Calculated properties

* a-GaZnO (Ga:Zn = 1:5), Zn atom (bonded to 5 O; to 4 O without the defect; 2.36 Å from the defect) at interstitial H (charge -1; as a hydroxyl; nearest metals Zn at 2.2 Å, Zn at 2.3 Å, Zn at 2.3 Å, Zn at 2.4 Å and Zn at 2.5 Å): DFT (r2SCAN) (remark: such values missed their lab check; a learned potential made the glass; it may ionize in a larger cell; metals trap two of the electrons, and in HSE06 such forms are almost never as stable as charge +1) quadrupole coupling C_Q of ⁶⁷Zn 17.0 MHz, field-gradient asymmetry η 0.23
* zinc-blende GaP [F-43m], Os on Ga's site, charge 0, spin 1/2, about C3v symmetry, nucleus: Ga with 4 P at 2.36 Å, 7.78 Å from the atom with the most spin, mean of 3 alike: PBEsol on HSE06 geometries net spin on the atom (in its Voronoi cell) 0.006 electrons
* silicon carbodiimide nitride (Si2CN4) [Aea2], Ti-on-C substitution: hybrid DFT (HSE06) (remark: less sure for a partly filled d or f shell; a charge may not be stable; the carriers may be the host's own; the host's gap may be too narrow; this method missed its lab check) transition level above valence band (+2/+1) 0.10 eV, transition level below conduction band (+2/+1) 5.68 eV, transition level above valence band (-3/-4) 5.70 eV, transition level below conduction band (-3/-4) 0.08 eV
* hydroxylated monoclinic ZrO2(-111), with 4.5 bridging OH per nm², band of the antisymmetric Hf-O stretch of O bonded to Hf and Zr (mixed with the Zr-O stretch of O bonded to Hf and Zr; antisymmetric Zr-O stretch of O bonded to Hf and three Zr; 2 modes per cell) at the reacting site after the step O-H* + O-HfCl3* → (O)2HfCl2* + HCl (earlier: HfCl4 binds at O-H and loses Cl as HCl), 1.3 nm² cell: r2SCAN+rVV10 (remark: the product may have lower forms) mean length of the stretching bonds 1.984 Å, Cartesian force constant between the bond's two atoms (along the bond) 12.5 eV/Å²
* SiHCl3* → SiHCl2* + Cl* on Mo3Si(110), Si-terminated, 3.0 CO nm⁻² precoverage, 1.35 nm² cell: rev-vdW-DF2 (remark: not checked against measurements) reaction energy (each species adsorbed separately) -0.93 eV
* a-InGaZnO (In:Ga:Zn = 1:3:6), O atom (bonded to 2 Ga and 1 Zn; 3.14 Å from the defect) at an O vacancy (charge 0; the missing O was bonded to 2 Ga and 1 Zn; nearest metals Ga at 1.5 Å, Ga at 1.6 Å, Zn at 2.4 Å, Ga at 3.3 Å and Zn at 3.5 Å): DFT (r2SCAN) (remark: not checked against measurements; a learned potential made the glass; with the core hole its sign may differ) initial-state O 1s binding-energy shift (relative to its element's mean in the defect-free film) -0.33 eV, initial-state O 1s binding-energy shift (relative to the same atom without the defect) -0.26 eV
* O3(ads) → O2(ads) + O(ads) on Rh(211) at a CH2CHCH2 precoverage of 2.8 nm⁻², 1.07 nm² cell: harmonic transition-state theory on RPBE//rev-vdW-DF2 (remark: the layer rearranges into a higher form than its reference, and a lower one may exist; no saddle, as the path falls straight to the products) log10 of the backward rate constant in s⁻¹ (300 °C, per site at unit coverages) -6.9, log10 of the reaction probability per collision from the gas (300 °C, if the layer doesn't block it) 0.0
* a-InGaZnO (In:Ga:Zn = 1:1:4), O atom (bonded to 1 In and 2 Zn; 3.25 Å from the defect) at an O vacancy holding one H (charge +1; as H on metal; the missing O was bonded to 1 In and 2 Zn; nearest metals Zn at 1.7 Å, Zn at 1.7 Å, Zn at 2.8 Å, In at 3.0 Å and In at 3.3 Å): HSE06 on r2SCAN geometries (remark: such values missed their lab check; a learned potential made the glass; includes a lasting rearrangement of the glass) quadrupole coupling C_Q of ¹⁷O 5.04 MHz
* fluorine substituting for oxygen in amorphous indium gallium zinc oxide (In:Ga:Zn = 5:1:3): HSE06 (relaxed in HSE06) (remark: a learned potential made the glass; not checked against measurements; a lower hop is often missed; one hop doesn't show how mobile it is) standard deviation over sites of the lowest single-hop barrier (charge +1, F moves to another place) 0.55 eV
* thermal ALD of NiSi on Ni/Si-terminated NiSi(010) (axes b < a < c) from NiCp(NO), then SiHCl3, then H2, doses: 10 Pa for 2 s then 100 Pa for 10 s then 100 Pa for 10 s, with 5 s purges: a mean-field microkinetic model on optB88-vdW//rev-vdW-DF2 (worse than guessing on published processes) (remark: this model missed its lab check; growth from the precursor alone may be false; the model has no sink for the precursor's carbon, so any that stays limits growth; some by-products' volatility is assumed; saturation is unsure, as dense layers rebuild the surface; no growth of NiSi, with solid Si3N4 favoured; that may be false, as this functional puts deposition too far uphill) net Ni growth per cycle (100 °C) 0.00 atoms/nm², net Si growth per cycle (100 °C) 0.00 atoms/nm²
* tungsten disilicide (WSi2) [I4/mmm], Be hopping between interstitial positions: DFT (r2SCAN) (remark: not checked against measurements) migration barrier (along [001]) 3.03 eV, upper bound on the migration barrier (in all three dimensions) 3.34 eV
* the reaction 1/2 [NiCl2]2(g) + chd(g) → Ni(s) + C6H6(g) + 2 HCl(g), chd: 1,3-cyclohexadiene: ωB97M-V with measured sublimation enthalpies (remark: this method missed its lab check) reaction enthalpy at 298 K -0.81 eV
* gallium(III) nitride (GaN), Cd–Li defect pair (Cd_Ga–Li_i), in its lowest form at each charge: HSEsol (remark: not checked against measurements) relaxation volume (charge +1, Fermi level at the valence band top) 12.2 Å³, relaxation volume (charge +1, Fermi level at the conduction band bottom) 18.1 Å³, slope of the formation energy with tensile biaxial strain in the (001) plane (charge +1, Fermi level at the valence band top) -232 meV/%, slope of the formation energy with tensile strain under uniaxial stress along [100] (charge +1, Fermi level at the valence band top, minimum over orientations) -99 meV/%, slope of the formation energy with tensile strain under uniaxial stress along [100] (charge +1, Fermi level at the valence band top, maximum over orientations) -67 meV/%
* wurtzite BeO [P63mc], W on Be's site: DFT (r2SCAN) distance from the W atom to its nearest neighbour, O (charge +4) 1.79 Å, displacement of the W atom from the lattice site (charge +4) 0.25 Å, distance from the W atom to its nearest neighbour, O (charge +3) 1.79 Å, displacement of the W atom from the lattice site (charge +3) 0.30 Å, distance from the W atom to its nearest neighbour, O (charge +2) 1.88 Å, displacement of the W atom from the lattice site (charge +2) 0.26 Å
* thermally activated (plasma-free) ALD of CoAl on CoAl(110) exposing both Al and Co, exposures in the order Co(CH2CHCH2)(CO)3, AlI3, H2, doses: 10 Pa for 2 s then 100 Pa for 10 s then 100 Pa for 10 s, with 5 s purges: a mean-field microkinetic model on r2SCAN+rVV10//rev-vdW-DF2 (worse than guessing on published processes) (remark: this model missed its lab check; growth from the precursor alone may be false; the model has no sink for the precursor's carbon, so any that stays limits growth; the slab's lower magnetic state isn't used; unlimited, CVD-like growth from an endless supply of gas, off the film's composition, with solid C favoured) net Al growth per cycle (300 °C) 0.053 atoms/nm²
* the reaction AlCpI2* → AlI2* + (Cp)* on Al-terminated NiAl(100): harmonic transition-state theory on r2SCAN+rVV10//rev-vdW-DF2 (remark: the same calculation in rev-vdW-DF2 missed its lab check on barriers; an adsorbate has partly split) log10 of the backward rate constant in s⁻¹ (300 °C, per site at unit coverages) 6.7
* shorted MIM capacitor with a monoclinic (P21/c) ZrO2(001) dielectric and Rh(110) electrodes, 8 cation planes thick, clamped to the polar phase's lattice, twofold axis a along the polar phase's long axis, fcc Rh strained to fit the film, abrupt single-domain model, at the wider of its two interfaces: r2SCAN+rVV10 (remark: not checked against measurements) areal density of contacts from the film's O to the electrode's Rh 8.8 per nm², shortest length of contacts from the film's O to the electrode's Rh 1.97 Å, mean length of contacts from the film's O to the electrode's Rh 2.12 Å, areal density of contacts from the film's Zr to the electrode's Rh 21.3 per nm², shortest length of contacts from the film's Zr to the electrode's Rh 2.79 Å, mean length of contacts from the film's Zr to the electrode's Rh 3.27 Å
* 4H-silicon carbide, W-on-C substitution, 4H polytype, hexagonal (h) C site, charge +3, 1 unpaired electron, W relaxed off the site, like an interstitial beside a vacancy, no free-carrier scattering, 1e20 defects/cm³: PBEsol (partly with r2SCAN force constants) + T-matrix and Boltzmann transport (remark: the same calculation in r2SCAN missed its lab check on dopants that give free carriers; leaves out scattering by the defect's spin or reorientation; from a small supercell, whose images affect the defect strongly) mean phonon-defect scattering rate from the mass change alone (2 THz) 5.2 ns⁻¹, mean phonon-defect scattering rate from the mass change alone (3 THz) 73 ns⁻¹, mean phonon-defect scattering rate from the mass change alone (4 THz) 770 ns⁻¹, mean phonon-defect scattering rate from the mass change alone (6 THz) 110 ns⁻¹, mean phonon-defect scattering rate from the mass change alone (8 THz) 61 ns⁻¹, mean phonon-defect scattering rate from the mass change alone (12 THz) 88 ns⁻¹
* gaseous Pt(CH3O)F5: ωB97X-D3(BJ) (remark: a species has a lower, rearranged form) dipole moment 7.03 D
* Al3YN4 [Cm], Sr-on-Al substitution, an ordered alloy, on the 2a site with 4 N neighbours at a mean 1.96 Å: hybrid DFT (HSE06) (remark: a lower state may be missing; not checked against measurements) emission width at 300 K (electron capture at charge 0) 0.50 eV
* free-standing (101) slab of polar orthorhombic (Pca21) HfO2 with 8 cation layers, polar axis c, with 2 × (F⁻ added on the positive face and O replaced by F on the negative face) per 36 Å² cell: r2SCAN+rVV10 (remark: not checked against measurements; includes the effect of the field from its faces' net charge; it may have no barrier to the lower form; only metastable) excess stress per face along the cell's 5.01 Å edge (positive if tensile) 0.78 N/m, magnitude of the shear excess stress per face along the cell's 5.01 Å edge 0.08 N/m
* Ge(100)-2×1 with the dangling bond of every dimer atom saturated by one H, etch step (*Ge)GeH3 + *Ge-H → *Ge + *Ge + GeH4(g) (GeH4 leaving, with a neighbour's H; once the site has reacted with 2 H2), 1.28 nm² cell: HSE06-D3(BJ)//r2SCAN+rVV10 (remark: not checked against measurements; may include the relief of strain in an etched pit) reaction energy (to the adsorbed products, before desorption) 1.20 eV
* ruthenium metal (Ru) [P63/mmc], ordered substitutional alloy with Co occupying 1/16 of the Ru sites, neutral Ru15Co cell of symmetry P-6m2, in tension along [0001], other stresses relaxed: RPBE (remark: may be of another magnetic state) true tensile stress (at 1% tensile strain) 4.98 GPa, true tensile stress (at 2.5% tensile strain) 12.0 GPa, true tensile stress (at 5% tensile strain) 22.4 GPa, true tensile stress (at 7.5% tensile strain) 30.9 GPa, true tensile stress (at 8.8% tensile strain) 33.9 GPa, true tensile stress (at 9.4% tensile strain) 34.9 GPa
* amorphous In-Ga-Zn oxide (In:Ga:Zn = 1:4:1), O atom (bonded to 1 Ga and 2 Zn; 3.83 Å from the defect) at interstitial H (charge +1; as a hydroxyl; nearest metals Ga at 2.4 Å, Ga at 2.4 Å, Zn at 2.4 Å, Ga at 2.8 Å and Zn at 3.1 Å): DFT (r2SCAN) (remark: such values missed their lab check; a learned potential made the glass; the sign means little, as η is near 1) quadrupole coupling C_Q of ¹⁷O 3.32 MHz, field-gradient asymmetry η 0.97